According to PBEsol+D3(BJ), MgZn3SeTe3 in P3m1 (with the lattice vectors of MgCd3SeTe3) has a mean electron mass of 0.06 electron masses.
According to HSE06 hybrid DFT, Rh7Co in Fm-3m (remark: not the ground state; without LO-TO splitting) has a top optical phonon of 252 cm⁻¹.
At the GGA-PBEsol level, Y3GeN in Pm-3m shows an energy of formation of -1.12 eV per atom.
According to HSE06 hybrid DFT, Nb3W2 in I4/mmm has a volume of 16.9 Å³ per atom.
At the WC level, Nb2Mn3Co in R-3m shows a density of states within about 0.2 eV of the Fermi level of 1.089 states/eV per atom.
According to rev-vdW-DF2, W3MoS8 in Imm2 (pressurized to 4 GPa) (remark: doubtful) has a mean electron mass of 0.50 electron masses.
According to DD-RSH-CAM, Ca2HfO4 in I4/mmm has a calculated smallest direct gap of 6.629 eV.
At the HSE06 hybrid DFT level, Na2PbSiSe4 in I-42m (with the lattice vectors of Na2BaSiSe4) shows a mean distance to the nearest neighbour of 2.541 Å and a mean distance from the Pb site to its 18 nearest neighbours of 3.888 Å.
At the r2SCAN+D3(BJ) level, TaW3Se8 in P-6m2 (uniaxial strain ε = +1% along [11-20]) shows a volume of 21.0 Å³ per atom.
According to optB88-vdW, Zr4In2AlGa in Cmmm (-1% isotropic strain within the (001) plane) (remark: doubtful: the average over energy may be far from the value at the Fermi level itself, and can even change the other way) has a density of states within about 0.4 eV of the Fermi level of 0.679 states/eV per atom.
At the GLLB-SC level, NaS in Cmce shows a hole mass (harmonic mean over directions) of 1.779 m_e.
According to PET-OMAD-S (machine-learned potential), Ca4In4AsP3 in Pm has a shear modulus (Hill average) of 20.69 GPa, a Young's modulus (Hill average) of 54.14 GPa, a Poisson's ratio (Hill average) of 0.308, a longitudinal speed of sound in a polycrystal of 4.137 km/s, a transverse speed of sound in a polycrystal of 2.179 km/s and an elastic Debye temperature of 248.1 K.